Calculations on hexagonal YZnAl (P63/mmc) ((0001) biaxial strain, ε = -3.6%) with SG4 yield an energy relative to the unstrained cell of 27.51 meV/atom and a mean in-plane stress, positive in tension of -6.569 GPa.